First-principles data

tetragonal FeZnAl2 in P4/mmm, No. 123
functional: r²SCAN+SOC
m_orb(Fe) for M ∥ c: 0.030 μB
m_L(Fe) with spins along the a direction: 0.034 μB